{"compound": "gaseous [AlH2Br]2", "method": "PBE0-D3(BJ)", "distance between the two central atoms [Å]": 2.853}
{"compound": "trigonal BaSi2", "space_group": "P-3m1", "system": "r2SCAN structure", "method": "LAK + Boltzmann transport with a constant mean free path", "remark": "the same calculation in r2SCAN missed its lab check", "ordinary weak-field Hall coefficient at 295 K (negative if electron-like) (field along a) [×10⁻¹⁰ m³/C]": -1.21, "ordinary weak-field Hall coefficient at 295 K (negative if electron-like) (field along c) [×10⁻¹⁰ m³/C]": -5.09, "ordinary weak-field Hall coefficient at 295 K (negative if electron-like) (averaged over directions) [×10⁻¹⁰ m³/C]": -2.50}